- Y2O2S (Immm): r²SCAN mean Bader effective charge QB of Y 2.17 e, mean Bader effective charge QB of O -1.45 e, mean Bader effective charge QB of S -1.44 e
- Sc2Ga3Al3 (Pmmm): r²SCAN mean Bader effective charge QB of Sc 1.32 e, mean Bader effective charge QB of Ga -0.93 e, mean Bader effective charge QB of Al 0.05 e
- Ba4LaIr3O12 (C2/m): r²SCAN mean Bader effective charge QB of Ba 1.62 e, mean Bader effective charge QB of La 2.08 e, mean Bader effective charge QB of Ir 1.75 e, mean Bader effective charge QB of O -1.15 e
- Sc2Zn2Ge3 (C2/m): r²SCAN mean Bader effective charge QB of Sc 1.55 e, mean Bader effective charge QB of Zn 0.09 e, mean Bader effective charge QB of Ge -1.10 e
- Ca5Ga2Sb6 (Pbam): r²SCAN+rVV10 mean Bader effective charge QB of Ca 1.41 e, mean Bader effective charge QB of Ga 0.21 e, mean Bader effective charge QB of Sb -1.24 e
- C14H16O2 (P2_1): r²SCAN+rVV10 mean Bader effective charge QB of C 0.12 e, mean Bader effective charge QB of H 0.04 e, mean Bader effective charge QB of O -1.15 e
- Ti3InC2 (P63/mmc): r²SCAN mean Bader effective charge QB of Ti 1.59 e, mean Bader effective charge QB of In -0.81 e, mean Bader effective charge QB of C -1.99 e
- La3YPt4 (P-1): r²SCAN mean Bader effective charge QB of La 1.50 e, mean Bader effective charge QB of Y 1.76 e, mean Bader effective charge QB of Pt -1.57 e
- CaAgAuAl2 (Imm2): r²SCAN mean Bader effective charge QB of Ca 1.43 e, mean Bader effective charge QB of Ag -0.98 e, mean Bader effective charge QB of Au -2.03 e, mean Bader effective charge QB of Al 0.79 e
- SrScGa4 (P6/mmm): r²SCAN mean Bader effective charge QB of Sr 1.36 e, mean Bader effective charge QB of Sc 1.54 e, mean Bader effective charge QB of Ga -0.72 e
- Tb8Rh5C12 (C2/m): r²SCAN mean Bader effective charge QB of Tb 1.75 e, mean Bader effective charge QB of Rh -0.58 e, mean Bader effective charge QB of C -0.92 e
- C10H18Cl4CuN4 (P-1): r²SCAN+rVV10 mean Bader effective charge QB of N -1.35 e, mean Bader effective charge QB of H 0.18 e, mean Bader effective charge QB of Cu 0.97 e, mean Bader effective charge QB of C 0.38 e, mean Bader effective charge QB of Cl -0.65 e